{"formula": "wurtzite MgO", "sg": "P63mc", "xc": "WC", "calculated band-gap energy [eV]": 3.38, "lab value": "MgO (Fm-3m): band gap 7.7 eV (approximate)"}
{"formula": "Sc4YN5", "sg": "C2/m, No. 12", "xc": "PBE0", "calculated band-gap energy [eV]": 1.60}
{"formula": "ScSbSTe2", "sg": "R3m, No. 160", "case": "on the lattice of InSbSTe2", "xc": "WC", "calculated band-gap energy [eV]": 0.88}
{"formula": "Al2Ga2P3As", "sg": "Amm2, No. 38", "case": "+2.4% uniaxial strain along [010]", "xc": "HSE06@PBE", "calculated band-gap energy [eV]": 1.96}
{"formula": "Sc2GeSiO7", "sg": "Cm, No. 8", "xc": "hybrid DFT (HSE06)", "calculated band-gap energy [eV]": 6.59}
{"formula": "Sr2HfRuO6", "sg": "I4/m", "case": "+1% biaxial strain in the (001) plane", "xc": "DFT (r2SCAN)", "calculated band-gap energy [eV]": 0.00}
{"formula": "InAlN2", "sg": "P3m1", "case": "+3% uniaxial strain along [0001]", "xc": "HSE06@PBE", "calculated band-gap energy [eV]": 1.07, "lab value": "Al0.5In0.5N (alloy, wurtzite, P63mc): optical gap 2.56 eV (film, sputtered on sapphire, degenerate n-type 10^20-10^21 cm-3, Burstein-Moss shifted)"}
{"formula": "quartz (silica)", "sg": "P3221, No. 154", "case": "-2% biaxial strain in the (0001) plane", "xc": "HSE06@PBE", "calculated band-gap energy [eV]": 7.78, "lab value": "unstrained SiO2 (quartz, P3121): band gap 9.0 eV (approximate)"}
{"formula": "CuK2Cl4", "sg": "P4/mmm, No. 123", "xc": "DFT-PBEsol", "remark": "not the ground state; doubtful: the gap is so narrow that the bands may be crossed or inverted", "calculated band-gap energy [eV]": 0.11}
{"formula": "NiTi2", "sg": "Fd-3m, No. 227", "case": "+2.4% uniaxial strain along [001]", "xc": "DFT (r2SCAN)", "calculated band-gap energy [eV]": 0.00}
{"formula": "GaInSeTe", "sg": "P63mc, No. 186", "xc": "r²SCAN+D3(BJ)", "calculated band-gap energy [eV]": 0.36}
{"formula": "PtLi3", "sg": "Fm-3m, No. 225", "xc": "LDA (VWN)", "calculated band-gap energy [eV]": 0.00}